According to DFT-PBEsol, Ni5In3 [Cmmm] has an electronic density of states near the Fermi level (within about 0.2 eV) of 0.578 states/eV per atom, a polycrystalline shear modulus in the Voigt-Reuss-Hill approximation of 45.38 GPa, an isotropic Young's modulus in the Voigt–Reuss–Hill (VRH) scheme of 124.0 GPa, a ν_VRH of 0.366, an aggregate compressional wave velocity VP of 4.718 km/s and a transverse sound velocity vt of the polycrystalline aggregate of 2.169 km/s.
At the DFT-r2SCAN level, K2Te5 [C2/m] shows an enthalpy of formation of -0.63 eV per atom.
At the PET-OMAD-S (machine-learned potential) level, orthorhombic In3AlP2Sb2 [Amm2, no. 38] (-2% uniaxial deformation along [100]) shows an average volume per atom of 28.1 Å³/atom.
According to PBEsol+U, rhombohedral Li2MnTeO6 [R3, no. 146] (magnetic moments in a 120° spiral) has a highest spin moment of any atom of 2.567 μ_B and an energy relative to the ferromagnetically initialized state of 10.94 meV per Mn atom.
According to GFN1-xTB (tight binding), B20 cobalt monosilicide (biaxial ε∥ = -3%, (110) plane) has an E(ε) − E(0) of 20.20 meV per atom and a direction-averaged in-plane stress σip (positive for tension) of -9.505 GPa.
At the DFT-PBEsol level, rhombohedral Mg2Fe3Ga [R-3m, no. 166] shows an elastic tensor component C13 of 63.88 GPa, an elastic tensor component C33 of 202.5 GPa, an elastic tensor component C44 of 67.04 GPa, a highest spin moment of any atom of 2.088 μ_B, a ν_VRH of 0.262 and an aggregate compressional wave velocity VP of 5.824 km/s.
At the SevenNet-l3i5 (machine-learned potential) level, CdHg2ZnTe4 [I-4] (-1.6% biaxial strain in the (001) plane) shows an average volume per atom of 34.4 Å³/atom.
According to DFT-PBEsol, hexagonal Sb3Se4 [P6_3/m, no. 176] has a computed band gap of 0.00 eV.
According to HSE06+D3, orthorhombic Ti2Br5I [Amm2, no. 38] has a computed band gap of 1.62 eV.
At the HSE12 level, hexagonal UNi6Ge6 [P6/mmm, no. 191] shows a net magnetization of 0.41 μB/atom.
According to DFT-r2SCAN, tetragonal Nb3Co2Cu2 [I4/mmm, no. 139] (at a pressure of 3 GPa) (remark: doubtful: two programs disagree under PBEsol) has an electronic density of states near the Fermi level (within about 0.2 eV) of 0.499 states/eV per atom and a highest spin moment of any atom of 1.157 μ_B.
At the AM05 level, tetragonal ZnTaNi2 [P4/mmm, no. 123] shows an enthalpy of formation of -0.25 eV per atom.
At the MACE-MPA-0 (machine-learned potential) level, hexagonal Hf2S (dihafnium sulfide) [P6_3/mmc, no. 194] (-2.4% uniaxial deformation along [1-100]) shows an average volume per atom of 19.4 Å³/atom.
At the DFT-r2SCAN level, trigonal Cs2LiCrH6 [P-3m1, no. 164] ((10-10)-layered antiferromagnetic order) shows a volumetric mass density of 3.245 g cm⁻³ and a mean nearest-neighbour distance of 2.055 Å.
At the DFT-PBEsol level, hexagonal Mo2Fe3Co [P6_3/mmc, no. 194] shows an average volume per atom of 11.7 Å³/atom.
At the MS-PBEl level, In4N2PAs [P3m1] shows an average volume per atom of 21.3 Å³/atom.
According to MS-B86bl, cubic KCdF3 [Pm-3m] has an enthalpy of formation of -2.29 eV per atom.
At the DFT-r2SCAN level, tetragonal Sr2HfSnSe6 [P4mm, no. 99] shows an average volume per atom of 29.4 Å³/atom.
At the PET-OMat-S (machine-learned potential) level, tetragonal Pu3Al [P4mm, no. 99] (biaxial ε∥ = +1.2%, (001) plane) shows an E(ε) − E(0) of 1.410 meV per atom and a direction-averaged in-plane stress σip (positive for tension) of 0.929 GPa.
According to DFT-r2SCAN, tetragonal Pb2MgSeTe2 [I4/mmm, no. 139] (same cell size and shape as Pb2CdSeTe2) has a mean nearest-neighbour distance of 2.859 Å and an average distance from the Mg site to its 6 nearest neighbors of 3.091 Å.
At the HSE03 level, cubic Rb3TaTe4 [I-43m, no. 217] shows a conduction-band effective mass of 0.80 m0.
At the TASK level, tetragonal LiKSO4 [I-4, no. 82] shows a conduction-band effective mass of 0.70 m0.
At the PBEsol+DMFT level, rhombohedral Ti3NiS6 [R-3, no. 148] (-1.5% uniaxial deformation along [1-100]) shows a largest long-lived d-shell local moment in the paramagnetic state of 0.306 μ_B, a largest instantaneous d-electron local moment of 1.504 μ_B and a m*/m_band of 1.438.
According to DFT-PBEsol, monoclinic Sc2Ga4AlInO12 [C2, no. 5] (+2% uniaxial deformation along [100]) has a conduction-band effective mass of 0.33 m0.
In the lab, unstrained PbS (rocksalt, Fm-3m) shows a smallest direct gap of 0.41 eV (300 K, direct). At the GW (G0W0 from PBE) level, galena (PbS) [Fm-3m] (+1% biaxial strain in the (110) plane, other dimensions held) shows a computed lowest direct bandgap of 0.828 eV.
At the DFT-r2SCAN level, hexagonal ZnAu2Ga [P6_3/mmc, no. 194] shows an enthalpy of formation of -0.14 eV per atom.
At the PET-OMat-S (machine-learned potential) level, SrCa6 [R-3] (remark: without LO-TO splitting) shows a highest Γ-point phonon frequency of 139 cm^-1.
At the DFT-r2SCAN level, tetragonal V2Mn4GeSi [P4/mmm, no. 123] (P4/mmm ordering, 100% unlike pairs) (remark: doubtful) shows an average volume per atom of 11.4 Å³/atom.
At the HISS level, monoclinic AgCuAl4 [C2/m, no. 12] shows a computed band gap of 0.00 eV.
According to DFT-r2SCAN, monoclinic Cr2ZrS4 [C2/m, no. 12] ((001)-layered antiferromagnetic order) has a volumetric mass density of 4.175 g cm⁻³ and a mean nearest-neighbour distance of 2.433 Å.
At the rev-vdW-DF2 level, tetragonal GeZnO2 [P4mm, no. 99] shows an average volume per atom of 15.0 Å³/atom.
According to RPA@r2SCAN, tetragonal Na2InBS4 [I-4, no. 82] has an enthalpy of formation of -1.03 eV per atom.